Computed values

With r2SCAN, we obtain for RbCO₃ (C2/c) a m_e* (17° from [101]) of 2.5 m₀, an electron effective mass along [101̄] of 12 m₀ and an electron m* (∥ b) of 29 m₀.